Crystal  Symmetry  Case  Functional  Remark  Lowest eigenvalue of the elastic dipole tensor in charge state -1, with the Fermi level at the VBM (positive for lattice expansion) [eV]  P2 (principal elastic dipole components ordered P1 ≤ P2 ≤ P3, positive = expansive), q = -1, EF = E_VBM [eV]  Highest elastic dipole principal value for the defect with charge -1, Fermi level at the top of the valence band (expansion positive) [eV]
4H-SiC  P63mc  S on C's site next to interstitial N, in its lowest form at each charge  HSE06  not checked against measurements  25.7  27.5  36.6